According to DFT-r2SCAN, Pt3AlSi5 in C2/c has an optical dielectric constant (real part, 633 nm) of -0.95 and an imaginary part of the dielectric function at 633 nm of 9.3.